[r²SCAN with spin–orbit coupling] Mg2GaO2(BO3) (Pbam, #55): VB spin splitting = 0.00 meV, valence-band spin-splitting coefficient α = 0.00 eV Å, spin splitting of the conduction band = 0.00 meV, linear spin-splitting coefficient of the conduction band = 0.00 eV Å
[r²SCAN with spin–orbit coupling] LaLu3S6 (P21/m): VB spin splitting = 0.00 meV, valence-band spin-splitting coefficient α = 0.00 eV Å, spin splitting of the conduction band = 0.00 meV, linear spin-splitting coefficient of the conduction band = 0.00 eV Å
[r²SCAN with spin–orbit coupling] C4H3FN2O2 (P21/c): VB spin splitting = 0.00 meV, valence-band spin-splitting coefficient α = 0.00 eV Å, spin splitting of the conduction band = 0.00 meV, linear spin-splitting coefficient of the conduction band = 0.00 eV Å
[r²SCAN with spin–orbit coupling] C18H30O2 (P-1, #2): VB spin splitting = 0.00 meV, valence-band spin-splitting coefficient α = 0.00 eV Å, spin splitting of the conduction band = 0.00 meV, linear spin-splitting coefficient of the conduction band = 0.00 eV Å
[r²SCAN with spin–orbit coupling] C6H14S2Te (P-1, #2): VB spin splitting = 0.00 meV, valence-band spin-splitting coefficient α = 0.00 eV Å, spin splitting of the conduction band = 0.00 meV, linear spin-splitting coefficient of the conduction band = 0.00 eV Å
[r²SCAN with spin–orbit coupling] K2(SH)I (P2_1/m, #11): VB spin splitting = 0.00 meV, valence-band spin-splitting coefficient α = 0.00 eV Å, spin splitting of the conduction band = 0.00 meV, linear spin-splitting coefficient of the conduction band = 0.00 eV Å
[r²SCAN with spin–orbit coupling] Sr2YNbO6 (Pn-3): VB spin splitting = 0.00 meV, valence-band spin-splitting coefficient α = 0.00 eV Å, spin splitting of the conduction band = 0.00 meV, linear spin-splitting coefficient of the conduction band = 0.00 eV Å
[r²SCAN with spin–orbit coupling] K2CeUN4 (P2/m, #10): VB spin splitting = 0.00 meV, valence-band spin-splitting coefficient α = 0.00 eV Å, spin splitting of the conduction band = 0.00 meV, linear spin-splitting coefficient of the conduction band = 0.00 eV Å
[r²SCAN with spin–orbit coupling] SrAl2O4 (C2, #5): VB spin splitting = 0.00 meV, spin splitting of the conduction band = 0.00 meV
[r²SCAN with spin–orbit coupling] SrZnAs2O7 (P2_1/c, #14): VB spin splitting = 0.00 meV, valence-band spin-splitting coefficient α = 0.00 eV Å, spin splitting of the conduction band = 0.00 meV, linear spin-splitting coefficient of the conduction band = 0.00 eV Å
[r²SCAN with spin–orbit coupling] Rb2CdZn2S4 (C2/m, #12): VB spin splitting = 0.00 meV, valence-band spin-splitting coefficient α = 0.00 eV Å, spin splitting of the conduction band = 0.00 meV, linear spin-splitting coefficient of the conduction band = 0.00 eV Å
[r²SCAN with spin–orbit coupling] C11H11N3S2 (P-1, #2): VB spin splitting = 0.00 meV, valence-band spin-splitting coefficient α = 0.00 eV Å, spin splitting of the conduction band = 0.00 meV, linear spin-splitting coefficient of the conduction band = 0.00 eV Å
[r²SCAN with spin–orbit coupling] RbNaMoS4 (P2_1/m, #11): VB spin splitting = 0.00 meV, valence-band spin-splitting coefficient α = 0.00 eV Å, spin splitting of the conduction band = 0.00 meV, linear spin-splitting coefficient of the conduction band = 0.00 eV Å
[r²SCAN with spin–orbit coupling] CsTh2(PO4)3 (C2/c, #15): VB spin splitting = 0.00 meV, valence-band spin-splitting coefficient α = 0.00 eV Å, spin splitting of the conduction band = 0.00 meV, linear spin-splitting coefficient of the conduction band = 0.00 eV Å
[r²SCAN with spin–orbit coupling] LaTaN3 (Cm, #8): VB spin splitting = 5 meV, valence-band spin-splitting coefficient α = 0.10 eV Å, spin splitting of the conduction band = 32 meV, linear spin-splitting coefficient of the conduction band = 0.37 eV Å
[r²SCAN with spin–orbit coupling] ZnSbBO5 (C2/c): VB spin splitting = 0.00 meV, valence-band spin-splitting coefficient α = 0.00 eV Å, spin splitting of the conduction band = 0.00 meV, linear spin-splitting coefficient of the conduction band = 0.00 eV Å
[r²SCAN with spin–orbit coupling] CsRhPbH6 (P3m1, #156): VB spin splitting = 61 meV, spin splitting of the conduction band = 33 meV, linear spin-splitting coefficient of the conduction band = 0.41 eV Å
[r²SCAN with spin–orbit coupling] C15H21BrO (P2_1, #4): VB spin splitting = 0.00 meV, spin splitting of the conduction band = 0.00 meV
[r²SCAN with spin–orbit coupling] TeBr4 (C2/c): VB spin splitting = 0.00 meV, valence-band spin-splitting coefficient α = 0.00 eV Å, spin splitting of the conduction band = 0.00 meV, linear spin-splitting coefficient of the conduction band = 0.00 eV Å
[r²SCAN with spin–orbit coupling] CsCuThSe3 (Cmcm): VB spin splitting = 0.00 meV, valence-band spin-splitting coefficient α = 0.00 eV Å, spin splitting of the conduction band = 0.00 meV, linear spin-splitting coefficient of the conduction band = 0.00 eV Å
[r²SCAN with spin–orbit coupling] RbKP3 (Fmmm, #69): VB spin splitting = 0.00 meV, valence-band spin-splitting coefficient α = 0.00 eV Å, spin splitting of the conduction band = 0.00 meV, linear spin-splitting coefficient of the conduction band = 0.00 eV Å
[r²SCAN with spin–orbit coupling] SiAsS (P-1, #2): VB spin splitting = 0.00 meV, valence-band spin-splitting coefficient α = 0.00 eV Å, spin splitting of the conduction band = 0.00 meV, linear spin-splitting coefficient of the conduction band = 0.00 eV Å
[r²SCAN with spin–orbit coupling] C13H12O5 (P2_1, #4): VB spin splitting = 0.00 meV, spin splitting of the conduction band = 0.00 meV
[r²SCAN with spin–orbit coupling] ZnHfN2 (P3m1, #156): VB spin splitting = 0.00 meV, spin splitting of the conduction band = 27 meV
[r²SCAN with spin–orbit coupling] CsSbP2S7 (C2): VB spin splitting = 12 meV, spin splitting of the conduction band = 48 meV, linear spin-splitting coefficient of the conduction band = 0.30 eV Å
[r²SCAN with spin–orbit coupling] KZnBe3F9 (P-6c2, #188): VB spin splitting = 1 meV, spin splitting of the conduction band = 0.00 meV
[r²SCAN with spin–orbit coupling] Ca2GaRhO5 (Cmc2_1, #36): VB spin splitting = 11 meV, valence-band spin-splitting coefficient α = 0.10 eV Å, spin splitting of the conduction band = 0.00 meV
[r²SCAN with spin–orbit coupling] C10H9FN2O4 (P-1, #2): VB spin splitting = 0.00 meV, valence-band spin-splitting coefficient α = 0.00 eV Å, spin splitting of the conduction band = 0.00 meV, linear spin-splitting coefficient of the conduction band = 0.00 eV Å
[r²SCAN with spin–orbit coupling] K2CaYbP2 (P-4m2, #115): VB spin splitting = 15 meV, spin splitting of the conduction band = 0.00 meV, linear spin-splitting coefficient of the conduction band = 0.08 eV Å
[r²SCAN with spin–orbit coupling] KAgSe (P4/nmm): VB spin splitting = 0.00 meV, valence-band spin-splitting coefficient α = 0.00 eV Å, spin splitting of the conduction band = 0.00 meV, linear spin-splitting coefficient of the conduction band = 0.00 eV Å
[r²SCAN with spin–orbit coupling] C38H38O2 (P-1, #2): VB spin splitting = 0.00 meV, valence-band spin-splitting coefficient α = 0.00 eV Å, spin splitting of the conduction band = 0.00 meV, linear spin-splitting coefficient of the conduction band = 0.00 eV Å
[r²SCAN with spin–orbit coupling] K2Na2ZnAs2 (R-3m, #166): VB spin splitting = 0.00 meV, valence-band spin-splitting coefficient α = 0.00 eV Å, spin splitting of the conduction band = 0.00 meV, linear spin-splitting coefficient of the conduction band = 0.00 eV Å